First-principles data

- an isolated pair of neutral B and Mn atoms, lowest electronic state found, spin-unrestricted: scalar-relativistic r2SCAN expectation value of S² (0.35 Å apart) 0.00, expectation value of S² (0.4 Å apart) 0.00, expectation value of S² (0.45 Å apart) 0.00, expectation value of S² (0.5 Å apart) 0.00, expectation value of S² (0.6 Å apart) 2.00, expectation value of S² (0.7 Å apart) 2.00
- InGaZnO4 (amorphous, low density, 5.53 g/cm³), O atom (bonded to 1 In, 1 Ga and 2 Zn; 3.14 Å from the defect) at an O vacancy holding one H (charge -1; as H on metal; the missing O was bonded to 2 In and 1 Zn; nearest metals Zn at 1.7 Å, In at 1.7 Å, In at 2.3 Å, Zn at 3.2 Å and In at 3.3 Å): HSE06 on r2SCAN geometries (remark: such values missed their lab check; a learned potential made the glass; metals trap two of the electrons, and in HSE06 such forms are almost never as stable as charge +1; the sign means little, as η is near 1) quadrupole coupling C_Q of ¹⁷O 4.25 MHz
- beta-silicon carbide, complex of nitrogen substituting for carbon and the carbon vacancy, charge-state-specific ground-state geometry: HSE06 (remark: a charge isn't stable at this strain; not checked against measurements) transition level above the valence band top at -2% biaxial strain in the (001) plane in the most favourable orientation (0/-1) 2.093 eV, transition level above the valence band top at +2% biaxial strain in the (001) plane in the most favourable orientation (0/-1) 1.900 eV
- gaseous O3, name: ozone: PBE0-D3(BJ)//ωB97X-D3(BJ) (remark: this method's mean absolute error is over its lab check's limit) adiabatic electron affinity 2.33 eV
- B-Ta2O5 in C2/c, interstitial Pd: r2SCAN with HSE06 band edges (remark: a lower state may be missing; less sure for a partly filled d or f shell; an unsure finite-size correction; the host's gap is unsure) transition level above valence band (+4/+3) 1.89 eV, transition level below conduction band (+4/+3) 2.85 eV
- Ta(110) + 0.8 F nm⁻² (terrace), etch step *TaOF2 + *F → TaOF3(g) (the Ta is an adatom, and takes F from the terrace), in-plane supercell area: 1.23 nm2: r2SCAN+rVV10 zero-point correction to the reaction energy (to the separated products) -0.01 eV
- V_O defect in the interface region of a-Al2O3 on a-InGa3Zn2O8, a-InGa3Zn2O8 side, 4.9 Å from interface 1, local coordination 1 Ga + 1 In + 1 Zn: HSE06 (remark: one site in one model; a metastable level; the glass itself may hold the carrier; a lower structure may be missing; this method missed its lab check) vertical level above valence band of amorphous InGa3Zn2O8 (charge +1 to +2) 1.66 eV, relaxation energy after the vertical transition (charge +1 to +2) 1.05 eV, mass-weighted displacement ΔQ between the charge states (+2/+1) 4.0 amu^½ Å
- amorphous SiO2 surface with an OH density of 4.1 nm⁻², inhibitor layer of butyl(dimethylamino)dimethylsilane (bound by SiMe2(nBu)(NMe2) + H* → SiC6H15* + C2H7N), 1.45 nm² periodic slab model: r2SCAN+rVV10 (remark: this method missed its lab check on layers' densities and losses; one patch of a glass that a learned potential made; the slab has a lower form) saturation coverage (until sites run out or further molecules gain over 0.6 eV less than the first) 2.1 molecules per nm²
- 2×1 dimer-reconstructed (100) face of Si0.5Ge0.5, with one H bonded to each dimer atom, once it has adsorbed 6.5 × 10¹⁴ O cm⁻², removal of one surface atom as GeH(g), in-plane supercell area: 1.23 nm2: HSE06//r2SCAN+rVV10 (remark: not checked against measurements; a rebuilt layer, which a real surface needn't reach; an upper bound; one random arrangement of the alloy) removal energy (at the easiest site found, with any ligands taken from the surface) 4.59 eV
- Ti(CH3NCH2) on (131)-oriented C54 TiSi2 with a mixed Si/Ti terminating layer (crystal axes chosen so that a < b < c): rev-vdW-DF2 net Bader charge on the adsorbate 0.38 e, work function change on adsorption (one adsorbate per 1.11 nm²) -0.41 eV, highest harmonic wavenumber of the adsorbate 3051 cm-1
- (La, Al) co-doped Ruddlesden-Popper Sr3Ti2O7 (2 La on Sr sites and 2 Al on Ti sites per 2 formula units), lowest arrangement found, stress-free, space group Cmcm, the ideal Ruddlesden-Popper cell's axes a ≤ b: r2SCAN+rVV10 (remark: this method missed its lab check) soft-mode frequency along a 165 cm-1, soft-mode frequency along b 165 cm-1, soft-mode frequency along c 207 cm-1, soft-mode share of the ionic permittivity along a 0.28, soft-mode share of the ionic permittivity along b 0.28, soft-mode share of the ionic permittivity along c 0.47
- dissociation step *CH3CO → *CH3 + *CO on the (110) facet of Mo: harmonic transition-state theory on rev-vdW-DF2 (remark: this method missed its lab check on barriers) log10 of the forward rate constant in s⁻¹ (200 °C) -0.6, log10 of the forward rate constant in s⁻¹ (300 °C) 1.9, log10 of the forward rate constant in s⁻¹ (400 °C) 3.6, log10 of the backward rate constant in s⁻¹ (300 °C, per site at unit coverages) 0.5
- gas-phase dissociation InMeCl2 → InCl2 + CH3: r2SCAN-D4//ωB97X-D3(BJ) (remark: not checked against measurements) bond dissociation energy at 0 K 2.40 eV
- gas-phase dissociation SnMe2(NH2)2 → SnMe2(NH2) + NH2: B2GP-PLYP-D3(BJ)//ωB97X-D3(BJ) (remark: not checked against measurements) bond dissociation energy at 0 K 3.18 eV
- amorphous In-Zn-O with In:Zn = 1:3, O atom (neighbours Zn at 1.98 Å (which has 4 O), In at 2.12 Å (5 O), In at 2.13 Å (5 O), In at 2.31 Å (6 O)), pristine structure from quench run 2, 1 eV line broadening, absolute energy scale set by the measured peak of ZnO: r2SCAN with a full core hole (remark: not checked against measurements; a learned potential made the glass) peak cross-section of the O K-edge absorption (1st of 4 peaks) 0.86 Mb, peak cross-section of the O K-edge absorption (2nd of 4 peaks) 0.84 Mb, peak cross-section of the O K-edge absorption (3rd of 4 peaks) 0.50 Mb, peak cross-section of the O K-edge absorption (4th of 4 peaks) 0.38 Mb
- supported W_5 cluster on bare α-Al2O3(0001), most stable cluster geometry obtained, surface reaction not included: PBEsol (remark: the same calculation in r2SCAN+rVV10 missed its lab check) binding energy per atom against isolated adatoms (positive if bound) 3.50 eV, energy to detach one atom as an isolated adatom 4.27 eV, energy per atom relative to the bulk metal 3.10 eV, binding energy per atom against free atoms (positive if bound) 6.05 eV, energy to split into adsorbed clusters of 3 and 2 atoms 5.22 eV
- AlN (aluminum nitride), aluminum self-interstitial, charge +1, atom: Al with 3 N at 1.82 to 1.91 Å and 6 Al at 2.36 to 2.49 Å, part of the defect: r2SCAN ΔSCF (remark: such values missed their lab check, which had only other elements) core-level Al 2p binding-energy shift (relative to the perfect crystal) -0.69 eV, initial-state part of the Al 2p shift (relative to the perfect crystal) -0.29 eV, final-state (screening) part of the Al 2p shift (relative to the perfect crystal) -0.40 eV
- C on Si's site near the interface of nitrided SiO2 on 4H-SiC(11-20), 2.3 Å into the 4H-SiC from interface 2, at a site bonded to 3 C + 1 N: TASK (remark: one site in one model; the same calculation in HSE06 missed its lab check) transition level above valence band of 4H-SiC (0/-1) 2.90 eV
- clean Ru(0001), reaction Ru(PhEt)(Et-chd) → Ru(PhEt)* + Et-chd* (Ru(PhEt)(Et-chd) = (1-ethyl-1,4-cyclohexadiene)(ethylbenzene)ruthenium) at a full inhibitor layer of 3-hexyne (bound by hexyne → C6H9* + ½ H2; 3.2 per nm²), A = 1.57 nm², P = 10 Pa: transition-state theory on r2SCAN+rVV10 (remark: not checked against measurements; a structure isn't fully relaxed; from a constrained structure, not a true saddle; its electronic state is in doubt; the inhibitors move aside, over an unknown barrier; with estimated vibrations) Arrhenius activation energy of the reaction from the adsorbed state (250 °C) 7.91 eV, log10 of the prefactor of the reaction from the adsorbed state in s⁻¹ (250 °C) 15.0, log10 of the rate constant of the reaction from the adsorbed state in s⁻¹ (250 °C) -61.2, log10 of the reaction probability per collision (250 °C) -73.7
- P21/c Hf0.5Zr0.5O2 co-doped with 3.12% Al and 3.12% Sc on the cation sublattice, charge-compensated by vacancies on 1.56% of O sites, relaxed lattice parameters and positions (zero stress), one Hf15Zr15AlScO63 SQS, no configurational averaging: r2SCAN+rVV10 effective coordination number of Al 4.9, mean bond length of Al 1.908 Å, effective coordination number of Hf 6.7, mean bond length of Hf 2.124 Å, effective coordination number of Zr 6.6, mean bond length of Zr 2.135 Å
- (111) face of face-centered cubic copper with a periodic array of oxygen adatoms (one per primitive surface mesh), (1×1) surface cell: r²SCAN (remark: the layer's order was imposed) mean Cu-O bond length between added atoms and the substrate 1.86 Å
- RhSi (rhodium silicide) in Pnma, no. 62, Rh excess of 0.2 at.%: r2SCAN + transition-state theory with r2SCAN vibrations (remark: this method missed its lab check on diffusion in compounds; a lower path may exist) Arrhenius activation energy at 300 °C of the net-transport (not tracer) diffusivity of Si (along c) 1.51 eV, log10 of the net-transport (not tracer) diffusivity of Si in cm²/s at 100 °C (along c) -25.9, log10 of the net-transport (not tracer) diffusivity of Si in cm²/s at 300 °C (along c) -18.7, log10 of the net-transport (not tracer) diffusivity of Si in cm²/s at 400 °C (along c) -16.8, prefactor of the net-transport (not tracer) diffusivity of Si (along c) 3e-06 cm²/s, activation volume of the net-transport (not tracer) diffusivity of Si (along c) 0.63 atomic volumes
- amorphous In-Ga-Zn oxide (In:Ga:Zn = 2:1:2), O atom (bonded to 3 In and 1 Zn; 3.65 Å from the defect) at interstitial H (charge -1; as H on metal; nearest metals Zn at 1.7 Å, In at 1.8 Å, In at 2.4 Å, In at 3.1 Å and Zn at 3.6 Å): r²SCAN (remark: not checked against measurements; a learned potential made the glass; usually not the lowest form at this charge; without the cell's charged background, about 0.2 eV higher per unit of positive charge; with the core hole its sign may differ) initial-state O 1s binding-energy shift (relative to its element's mean in the defect-free film) 0.42 eV, initial-state O 1s binding-energy shift (relative to the same atom without the defect) -0.08 eV
- ClF3 adsorption on fluorinated monoclinic HfO2(001), bridging F coverage 7.6 nm⁻², molecular adsorbate, areal density 0.95 nm⁻²: HSE06-D3//r2SCAN+rVV10 (remark: not checked against measurements; one of several forms of this termination; the surface is metastable, as it has a lower form; at best metastable, as a reacted form is lower in r2SCAN+rVV10) adsorption energy (negative if bound) -0.72 eV
- bare rutile TiO2(110), reaction Ti* + ZrCl4(g) → [1 Zr in Ti's place]* + TiCl4(g) at a top Ti atom (originally bonded to 5 O), 1.15 nm² cell: rev-vdW-DF2//r2SCAN+rVV10 (remark: not checked against measurements; sensitive to the slab's thickness) reaction energy of the conversion 0.10 eV
- F-terminated Si(100)-(2×1), one F per dimer atom, etch step F2(g) → F (on a further Ge and a further Si) + F (on a further Si), with the surface's Ge-Si parted (the first reaction of F2 near the Si-Ge back bond of (*Ge)SiF3; once the site has reacted with 2 F2; Ge in place of three of the site's Si neighbours), in-plane supercell area: 1.18 nm2: rev-vdW-DF2//r2SCAN+rVV10 (remark: r2SCAN+rVV10 missed its lab check on barriers; a lower path may exist; another bond may react more easily; the saddle may be that of another motion) activation barrier (from the adsorbed state) 0.16 eV, transition-state energy (relative to the separated reactants) 0.06 eV, reverse barrier 5.75 eV, overall barrier (largest rise from any state to a later one) 0.16 eV
- surface-bound TaCl5 on aluminum-terminated Al3Ta(110): detailed balance with unit sticking on optB88-vdW//rev-vdW-DF2 (remark: the same calculation in rev-vdW-DF2 missed its lab check on binding energies) log10 of the desorption rate constant in s⁻¹ (200 °C) -6.6, log10 of the desorption rate constant in s⁻¹ (300 °C) -2.5, log10 of the desorption rate constant in s⁻¹ (400 °C) 0.4
- Al-terminated θ-CuAl2(110) / 11 atomic planes of Ta-terminated rock-salt TaN(111) / Al-terminated θ-CuAl2(110) junction, layers named in order from the bottom, domain matching 3:7:3 in surface cells, strain within 2.1%, close-packed rows offset in azimuth by 17° then 17° relative to the preceding layer: r²SCAN (remark: an idealized interface; a lower structure may exist) interlayer spacing (between the lower CuAl2 and the TaN) 2.26 Å, shortest Al-N distance (between the lower CuAl2 and the TaN) 3.53 Å, shortest Al-Ta distance (between the lower CuAl2 and the TaN) 2.76 Å, shortest Cu-N distance (between the lower CuAl2 and the TaN) 3.30 Å, shortest Cu-Ta distance (between the lower CuAl2 and the TaN) 2.54 Å
- the reaction CHCCH* → CHC* + CH* on N/Ti-terminated TiN(100): harmonic transition-state theory on r2SCAN+rVV10//rev-vdW-DF2 (remark: the same calculation in rev-vdW-DF2 missed its lab check on barriers) log10 of the forward rate constant in s⁻¹ (200 °C) -11.2, log10 of the forward rate constant in s⁻¹ (300 °C) -6.9, log10 of the forward rate constant in s⁻¹ (400 °C) -3.9, log10 of the backward rate constant in s⁻¹ (300 °C, per site at unit coverages) 3.7
- gaseous Ge(OH)3: PBE0-D3(BJ) Ge-O distance (centre to ligand) 1.774 Å, intrinsic atomic orbital charge on the central Ge 1.23 e, Bader charge on the central Ge 1.81 e
- dissociation of adsorbed SiH2Cl into SiH2* and Cl* on Si-terminated t-WSi2(112) (tetragonal): RPBE//rev-vdW-DF2 (remark: not checked against measurements) reaction energy (each species adsorbed separately) -0.38 eV
- the reaction Ni(tmeda)* → Ni(CH3N(CH2)CH2CH2N(CH3)CH3)* + H* on Al/Ni-terminated NiAl(110), tmeda: tetramethylethylenediamine: harmonic transition-state theory on r2SCAN+rVV10//rev-vdW-DF2 (remark: the same calculation in rev-vdW-DF2 missed its lab check on barriers; the barrier may be too low, as DFT didn't follow the whole path) log10 of the forward rate constant in s⁻¹ (200 °C) 4.6, log10 of the forward rate constant in s⁻¹ (300 °C) 6.1, log10 of the forward rate constant in s⁻¹ (400 °C) 7.1, log10 of the backward rate constant in s⁻¹ (300 °C, per site at unit coverages) 8.7